## O/Pt(111) after exposure to 3 L of O2 at 350 K
PET-MAD (a learned potential) results
adsorption energy of the last O atoms: -1.37 eV
mean O adsorption energy: -1.84 eV